Simulation summary

According to r2SCAN, AuNi<sub>4</sub>Ta (F-43m, No. 216) has an average Bader volume per Ta atom of 13.0 Å^3, an average Bader volume per Ni atom of 10.9 Å^3 and an average Bader volume per Au atom of 17.7 Å^3. According to r²SCAN+U+rVV10, TlCuMnCl5 (C2/c) has an average Bader volume per Tl atom of 30.0 Å^3, an average Bader volume per Cu atom of 13.7 Å^3, an average Bader volume per Mn atom of 11.1 Å^3 and an average Bader volume per Cl atom of 28.9 Å^3. At the r²SCAN+rVV10 level, (ClF2)(AsF6) (difluorochloronium hexafluoroarsenate) (C2/c) shows an average Bader volume per As atom of 5.0 Å^3, an average Bader volume per Cl atom of 14.3 Å^3 and an average Bader volume per F atom of 14.4 Å^3. At the r²SCAN+U level, F<sub>5</sub>FeRb<sub>2</sub> (Pnma, No. 62) shows an average Bader volume per Rb atom of 24.4 Å^3, an average Bader volume per Fe atom of 7.3 Å^3 and an average Bader volume per F atom of 15.0 Å^3. According to r²SCAN+rVV10, C12H22CoO6 (P-1) has an average Bader volume per Co atom of 8.9 Å^3, an average Bader volume per H atom of 6.2 Å^3, an average Bader volume per C atom of 9.4 Å^3 and an average Bader volume per O atom of 14.9 Å^3. At the r²SCAN+rVV10 level, ordered K<sub>1.5</sub>Li<sub>1.5</sub>As (R-3m, No. 166) shows an average Bader volume per K atom of 24.6 Å^3, an average Bader volume per Li atom of 4.7 Å^3 and an average Bader volume per As atom of 67.5 Å^3. At the r²SCAN+rVV10 level, C<sub>6</sub>H<sub>7</sub>CdI<sub>2</sub>NO (P-1, No. 2) shows an average Bader volume per N atom of 9.5 Å^3, an average Bader volume per H atom of 6.7 Å^3, an average Bader volume per Cd atom of 19.5 Å^3, an average Bader volume per C atom of 11.0 Å^3, an average Bader volume per O atom of 13.9 Å^3 and an average Bader volume per I atom of 51.3 Å^3. According to r²SCAN+rVV10, Ba2Ca3Bi4 (P21/c) has an average Bader volume per Ba atom of 31.3 Å^3, an average Bader volume per Ca atom of 16.1 Å^3 and an average Bader volume per Bi atom of 52.4 Å^3. At the r²SCAN+rVV10 level, AuSn<sub>3</sub>Te<sub>2</sub> (I4/mmm, No. 139) shows an average Bader volume per Au atom of 28.6 Å^3, an average Bader volume per Sn atom of 23.8 Å^3 and an average Bader volume per Te atom of 33.9 Å^3. At the r2SCAN level, AgCrIrO<sub>6</sub> (P-31c, No. 163) shows an average Bader volume per Ag atom of 15.1 Å^3, an average Bader volume per Cr atom of 6.6 Å^3, an average Bader volume per Ir atom of 10.8 Å^3 and an average Bader volume per O atom of 11.6 Å^3. According to r2SCAN, Ca<sub>2</sub>PPt<sub>2</sub> (C2/c, No. 15) has an average Bader volume per Ca atom of 13.3 Å^3, an average Bader volume per Pt atom of 25.6 Å^3 and an average Bader volume per P atom of 22.0 Å^3. At the r2SCAN level, AlAu<sub>5</sub>Sn<sub>2</sub> (C2/m, No. 12) shows an average Bader volume per Au atom of 23.1 Å^3, an average Bader volume per Al atom of 7.8 Å^3 and an average Bader volume per Sn atom of 20.0 Å^3.